Simulation summary

When Ta in an interstitial position (Ta_i) in diamond cubic Si (charge +2, spin 3/2, about Td symmetry, nucleus: Si with 4 Si at 2.34 to 2.36 Å, 4.83 Å from the atom with the most spin, mean of 4 alike) is calculated with r2SCAN on HSE06 geometries (remark: sensitive to the k-mesh), the ∫(ρ↑ − ρ↓) dV over the atom's Voronoi cell is 0.028 electrons.
We ran r2SCAN on HSE06 geometries on the complex formed by a Si-site vacancy and N on the C site (V_Si–N_C) in 3C-SiC [F-43m, No. 216] (3C polytype, charge 0, spin 3/2, about C3v symmetry, nucleus: Si with 4 C at 1.88 to 1.89 Å, 4.6 Å from the atom with the most spin, mean of 3 alike) (remark: a state with opposed spins is lower; not HSE06's ground state) and found that its ∫(ρ↑ − ρ↓) dV over the atom's Voronoi cell is 0.007 electrons.
When interstitial Ni in monoclinic HfO2 [P21/c] (charge +1, spin 1/2, about Ci symmetry, nucleus: Hf with 7 O at 2.04 to 2.25 Å, 3.78 Å from the atom with the most spin, mean of 2 alike) is calculated with PBEsol on HSE06 geometries, the ∫(ρ↑ − ρ↓) dV over the atom's Voronoi cell is 0.004 electrons.